Relaxed structures from a DFT study of these cases:
- a Si dangling bond (backed by three Si, a centre of the Pb family) with added O near the interface of SiO2 on Si(001) (model 3)
- a Si dangling bond (backed by three Si, a centre of the Pb family) near the interface of SiO2 on Si(001) (model 3)

They can include metastable forms and reference structures, such as a clean host or a free molecule. Learned potentials proposed many of the starting structures, and made any amorphous part.

A periodic cell (H5O70Si133, net moment 1 μB), relaxed in r2SCAN:
208
Lattice="10.8886 0 0 0 10.8886 0 0.5359 0.1607 30.0152" pbc="T T T"
O 2.813 8.195 0.133
O 8.322 2.711 0.228
Si 4.395 4.119 0.623
Si 1.654 7.107 0.587
Si 3.935 9.316 0.606
Si 1.287 1.291 0.7
Si 9.14 9.109 0.73
Si 7.249 1.571 0.758
Si 9.435 3.781 0.815
Si 7.452 7.386 0.753
Si 2.814 5.419 1.838
Si 2.834 0.04 1.949
Si 5.576 8.214 1.931
Si 5.677 2.783 2.042
Si 8.324 5.527 1.952
Si 0.091 8.216 1.953
Si 8.299 10.854 2.086
Si 0.043 2.623 2.161
Si 4.227 1.393 3.31
Si 1.484 4.094 3.31
Si 4.219 6.77 3.254
Si 1.458 9.578 3.332
Si 6.983 4.174 3.387
Si 9.713 6.8 3.362
Si 6.838 9.574 3.397
Si 9.63 1.276 3.511
Si 2.851 8.163 4.626
Si 2.855 2.743 4.676
Si 0.158 5.443 4.724
Si 5.557 5.477 4.716
Si 8.278 8.175 4.678
Si 5.529 0.051 4.752
Si 8.29 2.749 4.751
Si 0.149 10.856 4.809
Si 1.507 1.389 6.088
Si 6.91 1.402 6.099
Si 4.205 4.095 6.063
Si 9.676 4.092 6.092
Si 1.515 6.824 6.054
Si 6.929 6.835 6.076
Si 4.172 9.529 6.054
Si 9.628 9.504 6.099
Si 5.56 2.756 7.449
Si 2.853 5.455 7.428
Si 8.297 5.458 7.43
Si 5.557 8.198 7.428
Si 11.014 8.154 7.428
Si 2.845 10.899 7.442
Si 8.279 10.907 7.439
Si 0.133 2.731 7.455
Si 4.214 1.379 8.797
Si 9.64 1.375 8.812
Si 1.491 4.096 8.805
Si 6.937 4.105 8.805
Si 4.214 6.813 8.791
Si 9.665 6.804 8.803
Si 1.463 9.541 8.787
Si 6.909 9.56 8.806
Si 2.829 8.172 10.128
Si 8.284 8.177 10.131
Si 2.858 2.734 10.154
Si 8.281 2.741 10.185
Si 11.015 5.44 10.173
Si 5.588 5.47 10.163
Si 5.569 10.939 10.181
Si 10.993 10.891 10.162
Si 1.495 1.361 11.496
Si 4.225 4.102 11.513
Si 1.489 6.813 11.518
Si 6.956 6.825 11.53
Si 4.186 9.541 11.473
Si 9.608 9.535 11.513
Si 6.915 1.408 11.587
Si 9.647 4.1 11.551
Si 10.939 8.129 12.841
Si 5.587 8.236 12.82
Si 11.057 2.736 12.853
Si 2.912 5.493 12.868
Si 8.286 5.46 12.939
Si 2.806 10.839 12.853
Si 8.281 10.898 12.915
Si 5.53 2.778 12.956
Si 4.157 1.298 14.21
Si 9.716 1.366 14.209
Si 1.528 4.133 14.179
Si 4.297 6.897 14.211
Si 1.402 9.452 14.179
Si 6.904 4.162 14.35
Si 9.635 6.832 14.328
Si 6.87 9.55 14.286
Si 2.821 2.704 15.514
Si 8.342 2.719 15.535
Si 2.817 8.155 15.511
Si 11.071 5.437 15.588
Si 10.928 10.746 15.564
Si 5.737 5.779 15.707
Si 8.213 8.197 15.678
Si 5.507 10.924 15.674
O 4.023 3.342 16.402
O 1.826 2.173 16.696
Si 9.687 4.08 16.822
Si 7.193 1.21 16.9
Si 1.768 6.573 16.899
Si 3.864 9.699 16.9
Si 9.311 9.77 16.932
Si 4.31 4.749 17.139
Si 1.372 0.712 17.223
Si 6.871 7.155 17.29
O 8.266 10.954 17.426
O 2.924 5.547 17.478
O 2.697 10.69 17.562
H 10.306 3.468 18.022
O 6.639 2.121 18.144
O 1.058 7.303 18.173
O 9.918 9.039 18.282
Si 5.284 8.59 18.389
O 0.438 0.928 18.527
O 5.12 4.363 18.492
Si 6.382 3.475 18.99
O 7.708 4.429 19.007
O 9.585 6.466 18.969
Si 10.61 7.732 18.967
Si 8.017 6.037 19.164
O 5.928 9.851 19.239
O 4.685 7.557 19.527
Si 11.044 1.13 20.101
O 9.447 1.109 20.461
O 0.8 2.538 20.534
O 5.999 3.016 20.474
O 11.065 8.14 20.464
O 7.745 6.357 20.75
Si 5.693 10.374 20.759
O 4.705 0.754 20.882
O 0.817 10.741 20.863
O 3.367 2.975 20.97
Si 4.552 7.651 21.146
Si 4.795 2.317 21.291
O 7.128 10.834 21.308
O 1.642 4.923 21.352
Si 1.859 3.303 21.479
O 3.029 7.263 21.53
Si 11.011 9.41 21.47
Si 8.671 0.247 21.611
O 4.996 9.154 21.581
O 9.442 9.72 21.751
O 5.497 6.607 21.927
Si 7.007 6.106 22.178
Si 2.344 6.022 22.314
O 7.022 4.55 22.651
O 5.226 2.533 22.837
O 0.865 9.077 22.855
O 8.735 1.041 23.01
O 1.574 2.752 22.971
O 3.498 5.206 23.104
O 1.331 6.58 23.439
O 7.642 6.982 23.385
Si 6.24 3.518 23.639
H 2.002 3.163 23.729
Si 0.668 7.946 23.988
O 10.003 7.658 24.205
Si 8.114 1.22 24.484
O 7.239 2.583 24.496
Si 3.939 5.121 24.647
O 5.38 4.404 24.686
Si 8.559 7.2 24.701
O 7.217 10.8 24.883
O 2.777 4.198 25.309
O 4.037 6.591 25.302
O 1.307 8.439 25.372
O 9.356 1.41 25.502
O 8.678 5.795 25.517
O 7.992 8.376 25.67
O 5.468 8.825 25.693
H 2.732 10.508 25.722
Si 6.908 9.562 25.898
O 0.769 2.694 26.133
Si 4.565 7.664 26.398
Si 2.119 9.372 26.418
Si 10.174 2.225 26.625
Si 2.046 3.565 26.601
O 9.359 3.591 26.967
Si 8.961 5.168 26.984
O 3.285 8.415 27.053
O 3.115 2.605 27.337
O 5.286 4.144 27.415
O 6.942 10.196 27.396
O 5.425 6.823 27.496
O 1.638 4.782 27.574
O 1.111 9.945 27.551
O 5.373 1.44 27.732
O 10.183 6.016 27.666
O 7.609 5.329 27.848
O 10.377 1.187 27.861
Si 4.567 2.81 28.011
Si 6.022 5.435 28.09
Si 6.159 0.225 28.476
Si 0.578 5.527 28.537
Si 11.035 10.761 28.562
O 9.917 9.746 29.167
O 1.37 6.731 29.271
H 7.698 7.312 29.334
O 5.111 10.174 29.28
O 7.216 0.922 29.474
O 4.416 3.105 29.599
O 10.91 4.449 29.597
H 2.335 2.396 29.72
O 5.744 5.368 29.693
O 0.964 0.331 29.876

A periodic cell (H5O70Si133, net moment 1 μB), relaxed in r2SCAN:
208
Lattice="10.8886 0 0 0 10.8886 0 0.5359 0.1607 30.0152" pbc="T T T"
O 2.809 8.2 0.132
O 8.32 2.71 0.23
Si 4.391 4.117 0.623
Si 1.65 7.11 0.585
Si 3.934 9.32 0.601
Si 1.281 1.301 0.703
Si 9.138 9.107 0.729
Si 7.247 1.569 0.756
Si 9.43 3.784 0.817
Si 7.447 7.388 0.754
Si 2.808 5.42 1.836
Si 2.831 0.044 1.946
Si 5.571 8.218 1.931
Si 5.672 2.78 2.04
Si 8.318 5.528 1.954
Si 0.087 8.216 1.954
Si 8.295 10.853 2.084
Si 0.039 2.631 2.166
Si 4.221 1.397 3.313
Si 1.479 4.1 3.316
Si 4.211 6.773 3.251
Si 1.452 9.58 3.328
Si 6.975 4.175 3.386
Si 9.707 6.802 3.364
Si 6.833 9.577 3.399
Si 9.623 1.278 3.507
Si 2.842 8.166 4.624
Si 2.849 2.748 4.683
Si 8.282 2.75 4.749
Si 0.151 5.447 4.73
Si 5.548 5.479 4.711
Si 8.271 8.178 4.682
Si 5.522 0.053 4.755
Si 0.139 10.857 4.803
Si 1.495 1.385 6.083
Si 6.902 1.407 6.103
Si 4.199 4.107 6.069
Si 9.666 4.09 6.091
Si 1.508 6.831 6.059
Si 6.918 6.834 6.073
Si 4.161 9.531 6.054
Si 9.621 9.509 6.102
Si 2.848 5.471 7.439
Si 8.282 5.455 7.426
Si 5.544 8.197 7.426
Si 11.006 8.159 7.434
Si 2.825 10.893 7.44
Si 8.273 10.912 7.443
Si 11.015 2.729 7.451
Si 5.549 2.761 7.452
Si 4.184 1.387 8.783
Si 9.64 1.378 8.818
Si 1.486 4.095 8.796
Si 6.926 4.109 8.813
Si 4.204 6.834 8.815
Si 9.651 6.8 8.792
Si 1.456 9.534 8.806
Si 6.893 9.563 8.797
Si 8.265 8.17 10.113
Si 2.844 2.741 10.162
Si 8.28 2.746 10.187
Si 11.009 5.435 10.153
Si 5.57 5.47 10.175
Si 2.824 8.188 10.18
Si 5.531 10.942 10.151
Si 10.995 10.897 10.176
Si 1.491 1.373 11.521
Si 6.871 1.406 11.536
Si 4.206 4.105 11.533
Si 1.483 6.77 11.526
Si 6.94 6.832 11.529
Si 9.593 9.52 11.487
Si 4.169 9.604 11.522
Si 9.66 4.106 11.55
Si 10.934 8.108 12.803
Si 5.559 8.24 12.816
Si 8.193 10.861 12.832
Si 11.039 2.727 12.877
Si 5.544 2.787 12.946
Si 2.869 5.438 12.93
Si 8.299 5.474 12.919
Si 2.825 10.94 12.949
Si 9.581 1.343 14.092
Si 1.387 9.45 14.118
Si 4.257 6.909 14.201
Si 1.523 4.032 14.303
Si 6.924 4.167 14.313
Si 9.646 6.83 14.312
Si 6.853 9.538 14.277
Si 4.202 1.435 14.355
Si 10.861 10.782 15.399
Si 8.316 2.699 15.525
Si 2.783 8.194 15.511
Si 11.064 5.439 15.596
Si 5.74 5.771 15.635
Si 8.25 8.217 15.655
Si 5.529 10.913 15.701
Si 3.064 2.953 15.791
O 1.09 0.895 16.065
Si 9.694 4.042 16.798
Si 7.227 1.166 16.932
Si 4.203 4.654 16.877
Si 1.767 6.589 16.895
Si 3.898 9.669 16.929
Si 9.386 9.786 16.933
Si 6.886 7.135 17.245
O 2.606 2.365 17.303
O 2.978 5.616 17.43
O 8.322 10.936 17.447
Si 1.793 0.985 17.508
O 2.811 10.631 17.749
H 10.335 3.401 17.975
O 6.713 2.013 18.231
O 5.039 4.087 18.16
O 1.071 7.258 18.207
O 9.974 9.03 18.272
Si 5.323 8.539 18.375
O 0.613 1.015 18.603
Si 6.317 3.434 18.893
O 7.606 4.44 18.92
O 9.567 6.456 18.956
Si 10.616 7.705 18.975
Si 7.992 6.026 19.124
O 5.964 9.817 19.209
O 4.739 7.518 19.532
Si 11.056 1.135 20.154
O 9.444 1.058 20.413
O 5.858 3.154 20.401
O 11.057 8.116 20.477
O 0.708 2.554 20.672
O 7.718 6.326 20.714
Si 5.692 10.387 20.706
O 4.728 0.788 20.772
O 0.808 10.726 20.896
O 3.283 2.923 21.025
Si 4.565 7.665 21.143
Si 4.757 2.336 21.248
O 7.117 10.84 21.291
O 1.629 4.939 21.388
O 3.043 7.263 21.52
O 4.961 9.194 21.538
Si 10.994 9.386 21.48
Si 8.664 0.223 21.584
Si 1.808 3.318 21.566
O 9.42 9.689 21.738
O 5.518 6.663 21.967
Si 7.016 6.105 22.164
Si 2.366 6.033 22.327
O 7.01 4.548 22.633
O 5.253 2.507 22.782
O 0.843 9.066 22.869
O 8.754 1.025 22.979
O 1.535 2.817 23.075
O 3.526 5.205 23.098
O 7.702 6.964 23.357
O 1.386 6.595 23.477
Si 6.242 3.494 23.608
H 1.984 3.237 23.816
Si 0.689 7.946 24.017
O 10.038 7.618 24.259
Si 8.136 1.208 24.456
O 7.252 2.565 24.459
Si 3.956 5.11 24.644
O 5.376 4.352 24.675
Si 8.573 7.178 24.703
O 7.243 10.789 24.868
O 2.775 4.215 25.312
O 4.079 6.576 25.302
O 1.332 8.474 25.384
O 9.378 1.411 25.47
O 8.651 5.773 25.523
O 7.996 8.363 25.656
O 5.479 8.825 25.686
H 2.777 10.524 25.774
Si 6.923 9.558 25.887
O 0.778 2.698 26.14
Si 4.59 7.657 26.398
Si 2.151 9.38 26.445
Si 10.182 2.215 26.612
Si 2.056 3.568 26.607
O 9.357 3.573 26.964
Si 8.963 5.15 26.986
O 3.308 8.397 27.059
O 3.131 2.604 27.324
O 5.299 4.146 27.415
O 6.951 10.195 27.384
O 5.458 6.824 27.496
O 1.655 4.776 27.594
O 10.195 6.001 27.644
O 1.143 9.939 27.584
O 5.385 1.44 27.727
O 10.379 1.166 27.838
O 7.626 5.313 27.874
Si 4.579 2.81 28.007
Si 6.037 5.433 28.098
Si 6.168 0.221 28.468
Si 0.581 5.525 28.536
Si 11.039 10.756 28.567
O 9.92 9.738 29.165
O 1.363 6.736 29.269
H 7.692 7.314 29.336
O 5.116 10.171 29.272
O 7.222 0.916 29.47
O 4.418 3.104 29.593
O 10.901 4.455 29.597
H 2.332 2.4 29.717
O 5.742 5.368 29.698
O 0.941 0.348 29.889

A periodic cell (H5O70Si133, charge -1), relaxed in r2SCAN:
208
Lattice="10.8886 0 0 0 10.8886 0 0.5359 0.1607 30.0152" pbc="T T T"
O 2.82 8.193 0.132
O 8.329 2.709 0.229
Si 4.402 4.12 0.622
Si 1.662 7.106 0.591
Si 3.942 9.314 0.61
Si 1.291 1.292 0.703
Si 9.148 9.109 0.733
Si 7.255 1.57 0.76
Si 9.441 3.779 0.823
Si 7.459 7.386 0.757
Si 2.821 5.418 1.841
Si 5.583 8.213 1.935
Si 2.839 0.039 1.95
Si 5.683 2.783 2.042
Si 8.331 5.526 1.957
Si 0.099 8.216 1.957
Si 8.305 10.853 2.089
Si 0.048 2.619 2.168
Si 4.234 1.393 3.312
Si 1.493 4.091 3.314
Si 4.227 6.768 3.258
Si 1.466 9.576 3.337
Si 6.99 4.172 3.392
Si 9.722 6.799 3.366
Si 6.846 9.572 3.402
Si 9.637 1.273 3.518
Si 2.859 8.162 4.632
Si 2.864 2.741 4.682
Si 0.168 5.443 4.728
Si 5.565 5.475 4.722
Si 8.287 8.175 4.685
Si 5.537 0.051 4.755
Si 8.297 2.748 4.756
Si 0.157 10.855 4.815
Si 1.517 1.387 6.095
Si 6.918 1.401 6.105
Si 4.214 4.093 6.07
Si 9.684 4.092 6.095
Si 1.524 6.823 6.061
Si 6.939 6.832 6.082
Si 4.181 9.529 6.059
Si 9.637 9.503 6.107
Si 2.862 5.454 7.435
Si 8.308 5.457 7.436
Si 0.135 8.152 7.438
Si 5.567 8.197 7.433
Si 8.288 10.907 7.446
Si 0.141 2.732 7.459
Si 5.57 2.755 7.458
Si 2.856 10.897 7.45
Si 4.226 1.377 8.806
Si 9.65 1.378 8.818
Si 1.498 4.096 8.81
Si 6.951 4.104 8.814
Si 4.226 6.812 8.797
Si 9.675 6.802 8.812
Si 1.474 9.539 8.797
Si 6.92 9.558 8.813
Si 2.843 8.169 10.137
Si 8.295 8.177 10.14
Si 2.866 2.736 10.159
Si 8.294 2.741 10.198
Si 11.026 5.438 10.184
Si 5.601 5.47 10.171
Si 5.583 10.937 10.191
Si 11.003 10.895 10.167
Si 1.504 1.364 11.503
Si 4.232 4.106 11.514
Si 1.503 6.812 11.528
Si 6.968 6.826 11.543
Si 4.2 9.538 11.483
Si 9.614 9.544 11.518
Si 6.928 1.405 11.599
Si 9.658 4.1 11.57
Si 10.946 8.134 12.836
Si 5.6 8.237 12.836
Si 11.072 2.731 12.868
Si 2.923 5.489 12.882
Si 2.818 10.841 12.858
Si 8.297 10.902 12.936
Si 5.54 2.784 12.954
Si 8.297 5.465 12.957
Si 4.175 1.296 14.212
Si 9.721 1.378 14.234
Si 1.536 4.136 14.196
Si 4.31 6.894 14.228
Si 1.416 9.449 14.179
Si 9.671 6.831 14.333
Si 6.884 9.549 14.308
Si 6.921 4.142 14.354
Si 2.835 2.702 15.512
Si 2.819 8.147 15.515
Si 8.411 2.785 15.564
Si 11.034 5.384 15.602
Si 10.938 10.742 15.561
Si 5.768 5.768 15.71
Si 8.232 8.178 15.686
Si 5.528 10.938 15.689
O 4.039 3.342 16.395
O 1.85 2.163 16.698
Si 7.234 1.254 16.887
Si 9.385 4.417 16.901
Si 1.746 6.548 16.877
Si 3.873 9.697 16.902
Si 9.317 9.771 16.932
Si 4.319 4.75 17.135
Si 1.381 0.709 17.222
Si 6.925 7.106 17.308
O 8.283 10.967 17.418
O 2.928 5.544 17.462
O 2.699 10.681 17.573
H 10.145 3.654 17.948
O 6.661 2.137 18.149
O 1.057 7.297 18.158
O 9.926 9.045 18.288
Si 5.309 8.571 18.37
O 0.446 0.934 18.529
O 5.118 4.361 18.497
Si 6.36 3.462 19.027
Si 10.636 7.749 18.981
O 9.619 6.498 19.105
O 7.662 4.407 19.22
Si 8.054 6.008 19.173
O 5.918 9.841 19.25
O 4.691 7.543 19.515
Si 11.007 1.161 20.085
O 9.407 1.105 20.434
O 0.717 2.586 20.53
O 5.907 2.942 20.473
O 11.15 8.206 20.452
O 7.742 6.411 20.764
Si 5.677 10.344 20.771
O 4.65 0.69 20.94
O 0.801 10.815 20.903
O 3.289 2.909 21.015
Si 4.558 7.62 21.128
Si 4.726 2.261 21.314
O 1.629 4.939 21.33
O 7.104 10.835 21.326
Si 1.789 3.315 21.482
O 3.027 7.264 21.521
Si 11.021 9.453 21.467
Si 8.653 0.24 21.591
O 5.023 9.106 21.599
O 9.438 9.719 21.725
O 5.468 6.551 21.92
Si 6.996 6.09 22.156
Si 2.327 6.032 22.296
O 7.013 4.523 22.621
O 5.182 2.517 22.853
O 0.85 9.117 22.872
O 8.739 1.028 23
O 1.458 2.81 22.984
O 3.46 5.199 23.102
O 1.31 6.598 23.415
O 7.592 6.95 23.406
Si 6.221 3.506 23.612
H 1.931 3.197 23.727
Si 0.64 7.957 23.97
O 9.971 7.664 24.168
Si 8.112 1.218 24.466
O 7.223 2.572 24.476
Si 3.933 5.12 24.632
O 5.376 4.408 24.665
Si 8.54 7.19 24.687
O 7.223 10.796 24.883
O 2.781 4.201 25.319
O 4.036 6.592 25.287
O 1.264 8.418 25.378
O 9.35 1.423 25.491
O 8.696 5.795 25.517
O 7.982 8.364 25.671
O 5.461 8.832 25.697
H 2.704 10.485 25.687
Si 6.908 9.559 25.894
O 0.769 2.694 26.138
Si 4.557 7.663 26.386
Si 2.096 9.357 26.401
Si 10.17 2.226 26.618
Si 2.048 3.565 26.604
O 9.36 3.593 26.973
Si 8.965 5.171 26.984
O 3.27 8.408 27.035
O 3.116 2.602 27.341
O 5.29 4.139 27.41
O 6.946 10.194 27.394
O 5.413 6.821 27.488
O 1.109 9.946 27.544
O 1.639 4.779 27.581
O 5.375 1.436 27.732
O 10.183 6.014 27.678
O 7.606 5.337 27.839
O 10.368 1.182 27.85
Si 4.57 2.808 28.01
Si 6.019 5.436 28.081
Si 6.165 0.223 28.475
Si 0.581 5.524 28.544
Si 11.036 10.763 28.557
O 9.923 9.747 29.169
O 1.375 6.729 29.275
H 7.705 7.31 29.338
O 5.118 10.171 29.281
O 7.222 0.923 29.471
O 4.424 3.105 29.597
O 10.918 4.446 29.604
H 2.344 2.405 29.732
O 5.744 5.369 29.685
O 0.971 0.342 29.863

A periodic cell (H5O70Si133, charge -1), relaxed in r2SCAN:
208
Lattice="10.8886 0 0 0 10.8886 0 0.5359 0.1607 30.0152" pbc="T T T"
O 2.809 8.193 0.13
O 8.319 2.708 0.226
Si 4.392 4.118 0.627
Si 1.651 7.105 0.59
Si 3.932 9.314 0.607
Si 1.284 1.294 0.706
Si 9.138 9.109 0.73
Si 7.246 1.57 0.763
Si 9.431 3.78 0.817
Si 7.449 7.387 0.754
Si 2.81 5.417 1.841
Si 5.572 8.213 1.933
Si 2.83 0.038 1.95
Si 5.673 2.781 2.045
Si 8.32 5.526 1.953
Si 0.088 8.215 1.956
Si 8.296 10.852 2.088
Si 10.925 2.623 2.165
Si 4.222 1.392 3.314
Si 1.479 4.093 3.315
Si 4.214 6.769 3.257
Si 1.453 9.577 3.335
Si 6.978 4.175 3.39
Si 9.708 6.799 3.364
Si 6.833 9.573 3.4
Si 9.624 1.276 3.515
Si 2.845 8.161 4.63
Si 2.849 2.74 4.681
Si 0.152 5.442 4.729
Si 5.551 5.476 4.72
Si 8.271 8.175 4.683
Si 5.522 0.049 4.756
Si 8.283 2.748 4.755
Si 0.143 10.856 4.812
Si 1.501 1.385 6.094
Si 6.902 1.401 6.104
Si 4.197 4.094 6.067
Si 9.668 4.09 6.096
Si 1.508 6.823 6.06
Si 6.923 6.834 6.082
Si 4.165 9.527 6.059
Si 9.621 9.504 6.104
Si 2.844 5.452 7.434
Si 8.289 5.456 7.436
Si 5.549 8.197 7.436
Si 11.006 8.152 7.433
Si 2.836 10.892 7.448
Si 8.272 10.906 7.444
Si 11.014 2.731 7.457
Si 5.55 2.755 7.454
Si 4.201 1.377 8.799
Si 9.635 1.375 8.815
Si 1.478 4.097 8.812
Si 6.926 4.105 8.811
Si 4.206 6.809 8.799
Si 9.658 6.802 8.809
Si 1.453 9.533 8.798
Si 6.901 9.561 8.814
Si 2.818 8.158 10.141
Si 8.275 8.172 10.135
Si 5.56 0.057 10.185
Si 2.844 2.731 10.158
Si 8.278 2.745 10.184
Si 11.008 5.443 10.186
Si 5.577 5.465 10.175
Si 10.982 10.887 10.169
Si 1.482 1.359 11.505
Si 4.215 4.088 11.518
Si 1.487 6.799 11.549
Si 6.952 6.819 11.539
Si 4.179 9.536 11.467
Si 9.601 9.522 11.518
Si 6.914 1.414 11.584
Si 9.635 4.104 11.561
Si 5.576 8.233 12.816
Si 2.798 10.828 12.848
Si 11.03 2.727 12.858
Si 2.888 5.437 12.899
Si 10.93 8.125 12.858
Si 8.273 10.896 12.905
Si 5.547 2.791 12.958
Si 8.278 5.467 12.96
Si 4.176 1.284 14.175
Si 9.661 1.394 14.213
Si 1.467 4.095 14.232
Si 4.282 6.886 14.194
Si 1.381 9.473 14.192
Si 6.852 9.559 14.281
Si 6.895 4.184 14.387
Si 9.643 6.82 14.36
Si 2.868 2.679 15.496
Si 2.78 8.121 15.479
Si 8.374 2.792 15.578
Si 10.976 5.339 15.65
Si 10.964 10.857 15.572
Si 5.77 5.864 15.709
Si 8.253 8.254 15.652
Si 5.488 10.924 15.686
O 4.104 3.515 16.131
Si 10.217 3.472 16.793
Si 7.207 1.238 16.875
O 2.254 2.049 16.871
Si 1.714 6.529 16.854
Si 3.842 9.63 16.887
Si 9.351 9.828 16.915
Si 4.311 4.804 17.076
Si 1.455 0.701 17.257
Si 6.917 7.227 17.274
O 2.899 5.535 17.441
O 8.268 10.972 17.422
O 2.627 10.491 17.627
O 6.632 2.114 18.144
O 1.053 7.295 18.143
H 9.812 3.914 18.158
O 9.936 9.068 18.265
O 5.032 4.292 18.438
Si 5.301 8.587 18.369
O 0.51 0.932 18.555
Si 6.34 3.484 18.947
Si 10.614 7.746 18.932
O 7.619 4.487 18.963
O 9.575 6.494 18.952
Si 8.008 6.067 19.133
O 5.904 9.87 19.223
O 4.728 7.546 19.526
Si 11.054 1.137 20.106
O 9.449 1.099 20.442
O 11.079 8.153 20.436
O 5.972 3.051 20.453
O 0.773 2.552 20.572
O 7.755 6.371 20.738
Si 5.685 10.387 20.74
O 4.704 0.769 20.881
O 0.815 10.758 20.898
O 3.349 2.975 20.993
Si 4.572 7.658 21.136
Si 4.792 2.334 21.277
O 7.124 10.839 21.294
O 1.642 4.936 21.363
Si 1.845 3.314 21.496
O 3.049 7.266 21.526
Si 11.007 9.407 21.452
Si 8.67 0.238 21.586
O 4.995 9.167 21.573
O 9.434 9.707 21.734
O 5.513 6.626 21.943
Si 7.026 6.118 22.161
Si 2.362 6.03 22.311
O 7.038 4.562 22.647
O 5.239 2.544 22.824
O 0.851 9.068 22.845
O 8.74 1.028 22.994
O 1.56 2.784 22.999
O 3.514 5.207 23.102
O 7.669 6.987 23.376
O 1.364 6.587 23.452
Si 6.254 3.524 23.623
H 2.014 3.195 23.741
Si 0.683 7.948 23.987
O 10.027 7.638 24.239
Si 8.125 1.22 24.465
O 7.253 2.585 24.48
Si 3.956 5.122 24.642
O 5.395 4.402 24.684
Si 8.568 7.197 24.7
O 7.226 10.805 24.884
O 2.791 4.207 25.314
O 4.054 6.59 25.301
O 1.329 8.465 25.362
O 9.37 1.413 25.483
O 8.663 5.792 25.522
O 8.001 8.379 25.665
O 5.477 8.828 25.695
H 2.757 10.524 25.751
Si 6.918 9.566 25.895
O 0.777 2.698 26.132
Si 4.577 7.663 26.398
Si 2.135 9.379 26.424
Si 10.181 2.222 26.613
Si 2.055 3.569 26.6
O 9.361 3.585 26.959
Si 8.962 5.162 26.984
O 3.296 8.411 27.054
O 3.121 2.604 27.334
O 5.292 4.142 27.415
O 6.948 10.196 27.395
O 5.438 6.822 27.496
O 1.644 4.78 27.579
O 1.12 9.941 27.557
O 5.375 1.437 27.731
O 10.188 6.009 27.657
O 10.379 1.179 27.845
O 7.616 5.319 27.86
Si 4.571 2.809 28.012
Si 6.028 5.432 28.094
Si 6.161 0.222 28.477
Si 0.579 5.523 28.538
Si 11.037 10.759 28.561
O 9.919 9.746 29.165
O 1.367 6.729 29.272
H 7.694 7.314 29.335
O 5.111 10.169 29.277
O 7.214 0.921 29.475
O 4.418 3.105 29.597
O 10.903 4.446 29.593
H 2.336 2.4 29.728
O 5.742 5.366 29.694
O 0.961 0.341 29.871
